gadolinium nickel arsenide (GdNi<sub>4</sub>As<sub>2</sub>) (space group P4<sub>2</sub>/mnm), (100) facet, 10.8 Å thick film
functional: PBEsol+U
D(E) averaged from about 0.2 eV below to about 0.2 eV above E<sub>F</sub>: 0.965 states/eV per atom
DOS spin polarization near E<sub>F</sub>: 1.28 %
highest spin magnetic moment among all atomic sites: 6.938 μB

Pd20Te7 (space group R-3), N substituting for Te (12-fold site), 1 in 7
functional: r²SCAN
remark: doubtful
energy of substitution: 4.18 eV

HfZrNb4Al8 (space group P4/mmm)
functional: LDA
D(E) averaged from about 0.4 eV below to about 0.4 eV above E<sub>F</sub>: 0.451 states/eV per atom

Hf2Au3 (space group I4/mmm)
functional: GGA-PBEsol
D(E) averaged from about 0.2 eV below to about 0.2 eV above E<sub>F</sub>: 0.705 states/eV per atom

rubidium mercury tin iodide (Rb<sub>2</sub>Hg<sub>2</sub>SnI<sub>4</sub>) (space group I4/mmm), (101) facet, 12.5 Å thick film
functional: GGA-PBEsol
CBM depth below vacuum: 4.02 eV

strontium palladium phosphide (SrPdP) (space group I4<sub>1</sub>md), (100) facet, 6.3 Å thick film
functional: PET-OMAD-S (machine-learned potential)
γ<sub>surf</sub>: 1.00 J m⁻²

GeSiC (space group I-4m2)
functional: r2SCAN+D3(BJ)
atomic volume: 13.8 Å³ per atom

α-Si<sub>3</sub>N<sub>4</sub>, Ag substitutional on Si (AgSi) (site 1 of 2), 1 in every 24 substituted
functional: HSE
length of lattice vector a: 7.786 angstrom
c lattice constant: 5.663 angstrom
average distance from the dopant site to its 4 nearest neighbors: 2.035 angstrom
relative change in volume per atom: 1.554 %

Mg7CdRh4 (space group Imma), far pair
functional: LDA
remark: doubtful: it includes the strain energy of another functional's geometry
energy change ΔE on forming the pair from isolated defects: 0.016 eV

CaCu<sub>4</sub>Zn<sub>2</sub> intermetallic, film with its surfaces parallel to the (101) planes, slab thickness of about 8 Å, indexed in the ordered cell, Cu atoms nearest the surface replaced with Mn
functional: r²SCAN
D(E) averaged from about 0.2 eV below to about 0.2 eV above E<sub>F</sub>: 0.556 states/eV per atom
DOS spin polarization near E<sub>F</sub>: -8.37 %
highest spin magnetic moment among all atomic sites: 4.230 μB

MnRh intermetallic (space group Pm-3m)
functional: PBEsol+DMFT
largest long-lived d-shell local moment in the paramagnetic state: 3.727 μB
maximum short-time (τ = 0) d-shell moment: 3.868 μB

Ti<sub>4</sub>Fe intermetallic (space group I4/m), (100) facet, 14.1 Å thick film
functional: r²SCAN
γ<sub>surf</sub>: 2.44 J m⁻²

BaMgAu<sub>2</sub> intermetallic (space group R-3m), (10-10) facet, 8.1 Å thick film
functional: GGA-PBEsol
vacuum work function: 3.23 eV

K5CoSeO2 (space group P4/mmm), neutral Co vacancy, 36-atom cell
functional: r2SCAN+rVV10
net spin magnetisation per cell: 7 μB
highest spin magnetic moment among all atomic sites: 1.944 μB

Sr2HgAsSb (space group Cmc21)
functional: MACE-MPA-0 (machine-learned potential)
remark: without LO-TO splitting
highest optical phonon frequency at Γ: 150 cm^-1

ZrNbTe4 (space group P-3m1), Ta substituting for Nb, 1 in 4
functional: PBEsol+DMFT
largest long-lived d-shell local moment in the paramagnetic state: 0.339 μB
maximum short-time (τ = 0) d-shell moment: 1.810 μB

lithium silver gallium sulfide (LiAgGa<sub>2</sub>S<sub>4</sub>) (space group I-4)
functional: r²SCAN
C44: 32.76 GPa
isotropic Poisson ratio (VRH): 0.321
polycrystalline longitudinal sound velocity: 4.787 km s⁻¹
aggregate shear-wave velocity V<sub>S</sub>: 2.458 km s⁻¹
θ<sub>D</sub> from the mean sound velocity: 298.2 K

Ti<sub>2</sub>PtCu intermetallic (space group P4/mmm), neutral Cu vacancy (VCu), supercell size: 32 atoms, reference: pure elements
functional: PET-OMat-S (machine-learned potential)
formation energy E<sub>f</sub>: 1.62 eV

ordered PbS<sub>0.5</sub>Te<sub>0.5</sub> (space group P1), P substitutional on S (PS) (site 2 of 3), 1 in every 6 substituted
functional: SevenNet-l3i5 (machine-learned potential)
energy of substitution: 1.14 eV

ScTi4In5 (space group P4/mmm), (110) surface, 8.5 Å film
functional: GGA-PBEsol
theoretical E<sub>gap</sub>: 0.00 eV

SrMgPt2Sn (space group I-4m2), neutral Mg-on-Pt antisite, 25-atom cell, from the pure elements
functional: optPBE-vdW
remark: doubtful: it includes the strain energy of another functional's geometry
formation energy E<sub>f</sub>: 1.88 eV

La2Y2Sc2O9 (space group Cm), neutral Y-on-La antisite (site 1 of 2), 30-atom cell, from the pure elements
functional: r2SCAN+rVV10
formation energy E<sub>f</sub>: -0.49 eV

Rh<sub>2</sub>Cu<sub>5</sub> intermetallic (space group P-1), Au substitutional on Cu (AuCu) (next to 8 Cu and 4 Rh), 1 in every 20 substituted
functional: r²SCAN
D(E) averaged from about 0.4 eV below to about 0.4 eV above E<sub>F</sub>: 0.926 states/eV per atom

hafnium zirconium germanide (Hf<sub>3</sub>Zr<sub>2</sub>Ge<sub>3</sub>) (space group P6<sub>3</sub>/mcm), As substitutional on Ge (AsGe), 1 in every 12 substituted
functional: PET-OMat-S (machine-learned potential)
energy of substitution: -0.45 eV

cubic BaSnO3 (space group Pm-3m), W substituting for Sn, 1 in 8
functional: r2SCAN+rVV10
remark: doubtful
energy of substitution: 0.28 eV

iron aluminum silicide (Fe<sub>3</sub>Al<sub>2</sub>Si) (space group P-3m1)
functional: PBEsol+DMFT
largest long-lived d-shell local moment in the paramagnetic state: 0.318 μB
maximum short-time (τ = 0) d-shell moment: 1.633 μB

NiCu3Al3 (space group R3m)
functional: SevenNet-0 (machine-learned potential)
bulk modulus K: 109 GPa

Y6MnSn2 (space group P-62m), (10-10) surface, 7.0 Å film
functional: HSE
remark: doubtful: it includes the strain energy of another functional's geometry
γ<sub>surf</sub>: 1.10 J m⁻²

ZrSn<sub>3</sub>S<sub>6</sub>Se<sub>2</sub> (space group P3m1), Te substitutional on Se (TeSe) (next to 3 Zr), 1 in every 6 substituted
functional: r2SCAN+D3(BJ)
length of lattice vector a: 3.706 angstrom
c lattice constant: 24.28 angstrom
average distance from the dopant site to its 3 nearest neighbors: 2.892 angstrom
relative change in volume per atom: 1.172 %

RbScGeCl6 (space group P312), (11-20) surface, 6.7 Å film
functional: GGA-PBEsol
ionization potential (IP): 6.90 eV

zinc aluminum selenide (Zn<sub>3</sub>Al<sub>2</sub>Se<sub>6</sub>) (space group R3), Sn substitutional on Al (SnAl) (site 1 of 2), 1 in every 8 substituted
functional: HISS
net spin magnetisation per cell: 1 μB
highest spin magnetic moment among all atomic sites: 0.165 μB

manganese carbide (Mn<sub>3</sub>C<sub>2</sub>) (space group R-3c), (0001) facet, 8.8 Å thick film
functional: r²SCAN
D(E) averaged from about 0.2 eV below to about 0.2 eV above E<sub>F</sub>: 0.378 states/eV per atom
DOS spin polarization near E<sub>F</sub>: -75.72 %
highest spin magnetic moment among all atomic sites: 2.857 μB